DFT results

(100) tetragonal Co3Ta surface (I4/mmm), 5.4-Å-thick slab
functional: HSE06
calculated band-gap energy: 0.0 eV

monoclinic ordered In0.25Ga0.75Sb (Pm), Sn substituting for Ga (SnGa) (site 2 of 3), site fraction 1/12
functional: r²SCAN
remark: doubtful
ΔE_sub: 0.8 eV

CsMnTe2 (P-1), neutral Li interstitial, 32-atom cell
functional: r²SCAN
remark: doubtful
net spin magnetisation per cell: 0.333 Bohr magnetons
largest atomic spin magnetic moment: 4.285 Bohr magnetons

tetragonal MnSn4Te5 (I4), neutral Te monovacancy (VTe) (next to 2 Mn and 4 Sn), 30 atoms per supercell
functional: HISS
remark: not the ground state; doubtful: the moment doesn't fit the electron count, so bands are partly filled on this k-mesh
calculated ε(lowest unoccupied) − ε(highest occupied): 0.000 eV
net spin magnetisation per cell: 13.5 Bohr magnetons
largest atomic spin magnetic moment: 4.700 Bohr magnetons